## ordered Ge0.375Si0.625 in I-42m
HSE12 results
calculated band gap: 1.26 eV

## (11-20) Ba1 Ge1 Pd2 surface in P6_3/mmc, 8.8 Å thin film
vdW-DF3-opt1 results
calculated band gap: 0.00 eV

## Cu1 In1 S1 Te1 in Cc
HSE06 results
calculated band gap: 1.12 eV

## TaNbCrFe in P4mm
HISS results
calculated band gap: 0.00 eV